Crystal & Symmetry & System & Method & Remark & Result \\
\hline
Cu2ZnSiSeS3 & Cm & - & Boltzmann equation in r²SCAN & - & share of the lattice thermal conductivity that is tunnelling between modes at 300 K by the Boltzmann equation in r2SCAN 1.70 %; ratio of the best direction's lattice thermal conductivity to the worst's at 300 K by the Boltzmann equation in r2SCAN 1.15; lattice thermal conductivity in its worst direction at 300 K by the Boltzmann equation in r2SCAN 6.47 W/(m K); mean width of the phonons, as a share of their frequency, at 300 K by the Boltzmann equation in r2SCAN 2.49 %; mean lattice thermal conductivity in r2SCAN at 300 K 6.82 W/(m K) \\
ordered Ge$_{0.5}$Si$_{0.5}$O$_2$ & P3$_1$21, No. 152 & temperature: 300 & DFT-r2SCAN & - & lattice thermal conductivity in its best direction at 300 K by the Boltzmann equation in r2SCAN 9.40 W/(m K); mean lattice thermal conductivity with one isotope of each element at 300 K by the Boltzmann equation in r2SCAN 6.39 W/(m K); share of the heat-carrying phonons' scattering that is by four-phonon collisions at 300 K by the Boltzmann equation in r2SCAN 22.0 %; free path beyond which half of the heat is carried at 300 K by the Boltzmann equation in r2SCAN 41.1 nm; lattice thermal conductivity along a at 300 K by the Boltzmann equation in r2SCAN 4.82 W/(m K); lattice thermal conductivity along b at 300 K by the Boltzmann equation in r2SCAN 4.82 W/(m K) \\
Ga$_2$CuAsS$_2$ & I$\bar{4}$m2, No. 119 & wavelength: 355, thickness: 2000, diameter: 50, bias: 3, gap: HSE06, bands: hse06 & HSE06, with r²SCAN's spin-orbit correction & - & theoretical band gap in the photodiode 1.20 eV \\
Pt$_3$Au$_2$ intermetallic & R$\bar{3}$m, No. 166 & - & DFT-r2SCAN & - & density 20.15 g/cm³; energy above competing phases 26 meV/atom; cohesive energy 4.75 eV/atom; states at Fermi level 0.89 per eV per atom \\
Os2Ge3 & Pbcn & - & DFT-r2SCAN & - & bulk modulus 210 GPa \\
ZrTi$_2$Sb (zirconium titanium antimonide) & Cmcm, No. 63 & (111) slab & DFT-r2SCAN & - & work function 3.61 eV \\
TbGa$_3$ intermetallic & P6$_3$/mmc, No. 194 & - & DFT-r2SCAN & - & density 7.98 g/cm³; energy above competing phases -5 meV/atom; states at Fermi level 0.25 per eV per atom \\
Ag2CdSiTe4 & I-4 & - & HSE06 with spin-orbit coupling & - & overall share of the valence edge's spins on one axis in HSE06 51 %; spin splitting at the conduction edge in HSE06 0.000 meV; linear coefficient of the conduction edge's spin splitting in HSE06 0.04 eV Å; share of Rashba's pattern in the conduction edge's spins in HSE06 0.00 %; valley splitting of the valence edge in HSE06 0.000 meV; excess of the least direct gap over the band gap with spin-orbit coupling in HSE06 0.00 eV \\
Ti$_7$MnSr$_5$Ba$_3$O$_{24}$ & Cm, No. 8 & - & r²SCAN+U & - & bulk modulus 145 GPa \\
zincblende ZnSe & F$\bar{4}$3m, No. 216 & - & full matrix elements in PBEsol, on HSE06's bands & - & electron mobility from full matrix elements 740 cm²/(V s); hole mobility from full matrix elements 81 cm²/(V s) \\
YCoGa$_3$Ge (yttrium cobalt gallium germanide) & Cmcm, No. 63 & - & linear response in r²SCAN & - & electron-phonon coupling λ 0.34 \\
BaMg$_2$V$_2$O$_8$ (barium magnesium vanadium oxide) & I4$_1$/acd, No. 142 & - & Boltzmann equation in r²SCAN+U & - & share of the lattice thermal conductivity that is tunnelling between modes at 300 K by the Boltzmann equation in r2SCAN+U 23.51 %; mean width of the phonons, as a share of their frequency, at 300 K by the Boltzmann equation in r2SCAN+U 1.80 % \\
Y2Pt & Pnma & (011) surface & DFT-r2SCAN & - & surface energy 1.19 J/m² \\
FeCa$_2$O$_3$Cl & P4/nmm, No. 129 & - & DFT-r2SCAN & without LO-TO splitting & highest zone-center phonon frequency 690 cm⁻¹ \\
K$_3$AlO$_3$ (potassium aluminum oxide) & C2/m, No. 12 & - & DFT-r2SCAN & - & volume 17.1 Å³ per atom \\
CdGa$_{10}$O$_{16}$ (cadmium gallium oxide) & R3m, No. 160 & - & DFT-r2SCAN & - & lattice thermal conductivity in its best direction at 300 K by the Boltzmann equation in r2SCAN 8.32 W/(m K) \\